Crystal & Symmetry & System & Functional & Result \\
\hline
Al1 As4 Ga1 In4 P2 & Cm & -1.5% biaxial strain in the (001) plane & HSE & longest center-to-vertex distance in the As coordination polyhedron 2.626 Å; strain perpendicular to the (001) plane 0.838 % \\
ordered Mg0.5Cd0.5GeP1.5As0.5 & P1 & +4.5% uniaxial strain along [010] & r²SCAN & longest center-to-vertex distance in the As coordination polyhedron 2.668 Å; average lateral strain -1.510 % \\
In5As3SO2 & Pmm2 & -1.6% uniaxial strain along [100] & r²SCAN & longest center-to-vertex distance in the As coordination polyhedron 2.660 Å; average lateral strain 0.497 % \\
Al3B2As5 & Imm2 & -1.5% biaxial strain in the (100) plane & HSE & longest center-to-vertex distance in the As coordination polyhedron 2.424 Å; strain perpendicular to the (100) plane 0.781 % \\